DFT results

1. Au6LiAgZn4 in I4/mmm: HSE06 (remark: doubtful: it includes the strain energy of another functional's geometry) energy of mixing from Au3AgZn2 and Au3LiZn2 in the P4/mmm structure 0.326 meV/atom